scalar-relativistic ωB97M-V predicts that a two-atom system of uncharged In and Re in free space (lowest potential curve found, separated-atom asymptote set to zero) (remark: not checked against measurements; lacks spin-orbit coupling, which matters here) has a V(r = 1.8 Å) of 9.900 eV, a V(r = 2 Å) of 3.712 eV, a V(r = 2.2 Å) of 1.122 eV and a V(r = 2.4 Å) of -0.206 eV. TASK predicts that interstitial oxygen near the interface between Si4O5N2 and Si(001) (8.1 Å into the Si from interface 1, bonded to 2 Si at charge 0) (remark: one site in one model; shallow levels aren't counted) has a defect charge stable across the Si bandgap of 0.00 e. r2SCAN+rVV10 predicts that the reaction Ru(dmbd)(CO)3 → Ru(dmbd)(CO)2* + CO* (Ru(dmbd)(CO)3 = tricarbonyl(2,3-dimethylbutadiene)ruthenium) at a full inhibitor layer of acetic acid (bound by AcOH → C2H3O2* + ½ H2; 6.7 per nm²) on clean Cu(111) (slab cell with a surface area of 1.48 nm²) (remark: not checked against measurements; a higher saddle may lie on the way; a surface atom is drawn up, over an unknown barrier; from a constrained structure, not a true saddle) has a transition-state energy relative to the separated reactants of 1.87 eV and a ΔE‡ (from the adsorbed state) of 2.31 eV. harmonic transition-state theory on r2SCAN+rVV10//rev-vdW-DF2 predicts that CH3CH(C)NCHCNCCH* dissociation into CH3CH(C)NCHCNC* and CH* on Ni(111) (remark: the same calculation in rev-vdW-DF2 missed its lab check on barriers; the saddle has no imaginary mode on a rigid slab; the surface itself rearranges) has a log10 k_fwd (s⁻¹) at 200 °C of 3.4, a log10 k_fwd (s⁻¹) at 300 °C of 5.0, a log10 k_fwd (s⁻¹) at 400 °C of 6.1 and a 300 °C reverse rate constant per site at unit coverages, log10(k/s⁻¹) of 3.0. r2SCAN + defect scattering theory predicts that the Cl interstitial in Mo3Al (Pm-3n, No. 223) (remark: not checked against measurements) has a specific residual resistivity (dilute limit) of 44.4 μΩ cm per at.%. transition-state theory with Eckart tunneling on ωB97M-V//ωB97X-D3(BJ) (ωB97X-V for some structures) gives the vapor-phase ligand metathesis of MoOCl4 with AlH3 giving MoH(O)Cl3 and AlH2Cl (remark: not checked against measurements; in ωB97M-V at 300 °C it's limited by collisions, so only an upper bound; overstated, as the saddle lies below the reactants) a log10 of the ratio of reaction rate to collision rate at 100 °C in the high-pressure limit of 0.0, a log10 of the ratio of reaction rate to collision rate at 200 °C in the high-pressure limit of 0.0, a log10 of the ratio of reaction rate to collision rate at 300 °C in the high-pressure limit of 0.0 and a log10 of the ratio of reaction rate to collision rate at 400 °C in the high-pressure limit of 0.0. HSE06-D3//r2SCAN+rVV10 predicts that SiCl4 on am-InGaZnO4 with a surface OH concentration of 6.9×10¹⁴ cm⁻² (undissociated, 0.86 molecules/nm²) (remark: not checked against measurements; one small patch, and a learned potential made the glass; the surface is metastable, as it has a lower form; at best metastable, as a reacted form is lower in r2SCAN+rVV10) has an E_slab+ads − E_slab − E_ads,free of -1.27 eV. r2SCAN predicts that Cl on the Al site at the Σ3 (111)[1-10] symmetric tilt grain boundary of CsCl-type NiAl (areal solute density 3.52 atoms/nm²) (remark: the solute changed the boundary's structure) has a minimum Cl-Ni internuclear distance of 2.17 Å, a minimum Cl-Al internuclear distance of 2.38 Å, a Bader charge of the Cl solute of -0.78 e and an expansion normal to the boundary relative to the clean boundary of 0.24 Å. r2SCAN-D4//ωB97X-D3(BJ) gives dissociative electron ionisation of an isolated HfBr molecule (products: Hf, Br⁺, 2 e⁻) (remark: not checked against measurements; includes a large, rough spin-orbit shift; an atom's spin-orbit lowering may be too small) a thermodynamic threshold (T = 0 K) of 16.23 eV. r2SCAN+rVV10 predicts that a 180° ferroelectric domain wall lying in the (10-10) plane of wurtzite ZnO (zigzag-oriented inversion boundary, IDB* structure) (remark: not checked against measurements; small changes of the gap are unreliable) has a computed E_g (of a single domain, on the supercell's k-mesh) of 1.21 eV, a computed E_g (with the walls, on the supercell's k-mesh) of 1.20 eV, a VBM shift relative to a single domain of 0.04 eV and a conduction band edge energy referenced to the single-domain conduction band edge of 0.03 eV. ωB97M-V/C-PCM//B3LYP-D4 predicts that the aqueous oxidation of the Ge-H bond of Ge(GeH3)2(OH)-H (a cluster model of germanium) by H2O2 (3 further explicit waters, etchant at 1 mol/L, one-step oxidation) (remark: this method missed its lab check; B3LYP-D4 and ωB97M-V disagree, so the saddle may be misplaced; probably too high, as this functional overestimates saddles with a long O-O bond; ωB97M-V's barriers for Ge and SiGe are far above those from measured etch rates) has a Δ‡G at 25 °C (greatest increase from the reactants or any preceding local minimum) of 158.0 kJ mol⁻¹ and a lg(k/s⁻¹) per bond from Eyring theory at 25 °C and c(etchant) = 1 mol/L of -14.9. a collision-limit estimate on PBE0-D3(BJ) predicts that the gas-phase reaction Bi(iBu)Cl2 → BiCl2 + iBu (remark: not checked against measurements) has a log10 of an upper bound on the high-pressure rate constant in s⁻¹ at 200 °C of -2.4, a log10 of an upper bound on the high-pressure rate constant in s⁻¹ at 300 °C of 1.5 and a log10 of an upper bound on the high-pressure rate constant in s⁻¹ at 400 °C of 4.3. LAK on r2SCAN geometries predicts that an O atom (bonded to 1 In and 2 Zn; 3.30 Å from the defect) at an O vacancy (charge 0; the missing O was bonded to 1 In, 2 Ga and 1 Zn; nearest metals Ga at 1.6 Å, Ga at 1.7 Å, Zn at 1.8 Å, In at 2.8 Å and Ga at 3.2 Å) in amorphous InGaZnO_x (In/Ga/Zn molar ratio 1/3/6) (remark: such values missed their lab check; a learned potential made the glass; the sign means little, as η is near 1) has a NQCC C_Q for ¹⁷O of -3.46 MHz. rev-vdW-DF2 gives Mo on an outer site of N in free-standing monolayer MoSi2N4 a q at E_F = E_VBM + E_g/2 of 0.00 e. PBEsol ΔSCF on r2SCAN+rVV10 geometries predicts that a Hf atom (bonded to 4 N, and to 2 O of the surface) of intact adsorbed Hf(NEtMe)4 on clean monoclinic ZrO2(-111) slab (at a coverage of 0.75/nm²) (remark: its lab check passed, but had no case like this; its calibration, in a metal, may not carry over; less sure for a transition metal in a compound) has a Hf 4f7/2 core-level binding energy (CLBE, from the surface's pre-adsorption vacuum level, aligned to one measured peak) of 20.19 eV. rev-vdW-DF2 predicts that adsorbed cyclo-CCHCH(O)CHCHCH on the (211) surface of rhodium has a shortest O–Rh bond length between adsorbate and surface of 1.97 Å, a shortest C–Rh bond length between adsorbate and surface of 2.02 Å, a shortest H–Rh bond length between adsorbate and surface of 1.96 Å, an oxygen–carbon bond length in the adsorbate of 1.41 Å and a longest carbon-carbon bond length in the adsorbate of 1.54 Å. ωB97M(2) with measured sublimation enthalpies and rev-vdW-DF2's formation energy of the solid gives the reaction Ru(chd)(CO)3(g) + 6 AlH3(N(CH3)3)(g) → RuAl6(s) + C6H6(g) + 6 N(CH3)3(g) + 3 CO(g) + 10 H2(g) (chd: 1,3-cyclohexadiene) (remark: the same calculation in ωB97M-V missed its lab check) a ΔH_r at 298 K of 0.84 eV. r2SCAN+rVV10 gives adsorbed Cu cluster of size n = 6 on Pt(111) (most favorable lying-down configuration) (remark: the program warned about an electronic state) a minimum Cu–Cu distance within the cluster of 2.50 Å, a shortest bond length to surface Pt of 2.47 Å, a Bader net charge on the supported cluster (positive = electron-deficient) of 1.35 e, a cluster net spin magnetic moment from Hirshfeld analysis of 0.0 μB and an E_adh (vs. isolated cluster at its as-adsorbed geometry, positive if bound) of 12.49 eV. ωB97M-V//ωB97X-D3(BJ) predicts that the gas-phase dissociative ionization e⁻ + ZrCpF → ZrCp⁺ + F + 2 e⁻ (remark: not checked against measurements) has a thermodynamic threshold (T = 0 K) of 12.28 eV. dielectric-dependent range-separated hybrid r2SCAN predicts that an adatom of C on free-standing monolayer 2H-MoTe2 (remark: the defect holds the carrier little better than the perfect sheet does; the same atoms are lower as another defect; one charge is never the lowest in HSE06 (negative U); such values missed their lab check) has a (0/-) CTL above the VBM of 2.02 eV, a (0/-) CTL below the CBM of -0.12 eV, a (0/-1) transition level referenced to vacuum of -3.38 eV, a (-/2-) CTL above the VBM of 2.03 eV, a (-/2-) CTL below the CBM of -0.13 eV and a (-1/-2) transition level referenced to vacuum of -3.37 eV. a collision-limit estimate on ωB97M(2)//PBE0-D3(BJ) with Lindemann falloff predicts that the gas-phase reaction CH3CH2CH2CH2CH3 → CH3CH2CH2 + C2H5 (remark: not checked against measurements) has a log10 of the upper limit to the rate constant in s⁻¹ at 300 °C in 100 Pa of N2 of -13.1. ωB97M-V//ωB97X-D3(BJ) predicts that the gas-phase ion-pair formation e⁻ + MgCl(OiPr) → Mg(OiPr)⁺ (rearranged) + Cl⁻ + e⁻ (remark: not checked against measurements) has a thermodynamic threshold (T = 0 K) of 8.30 eV. HSE06 gives W on Al's site in wurtzite AlN (P63mc) (charge +1, 2 unpaired electrons) a smallest eigenvalue of the on-site force-constant matrix of W of 16.9 eV/Å², a middle eigenvalue of the on-site force-constant matrix of W of 35.8 eV/Å² and a W self-force constant along the stiffest principal axis of 35.8 eV/Å². LDA predicts that Ti-alloyed polar Pca2₁ ZrO2 with Ti on 12.5% of cation sites (biaxially strained (-2%) (001) film, one Zr28Ti4O64 special quasi-random supercell, monodomain state, direction 1 the long axis and direction 3 the polar axis, with P measured from fluorite) (remark: not checked against measurements) has an effective piezoelectric coefficient d33,f of a clamped film along the film normal of -2.85 pm/V.